DFT results

Q: What does PBE+D3(BJ) give for Bi4Sb4Se6TeS5 (space group Pm)?
A: The energy of mixing from Bi2Sb2Se3Te3 and Bi2Sb2Se3S3 in the R3m structure is 6.225 meV/atom.

Task: estimate the PBE+D3 result for ordered BiSbSe₁.₅Te₁.₂₅S₀.₂₅ (space group Pm, monoclinic) (remark: doubtful: it includes the strain energy of another functional's geometry).
Answer: energy of mixing from Bi2Sb2Se3Te3 and Bi2Sb2Se3S3 in the R3m structure -3.180 meV/atom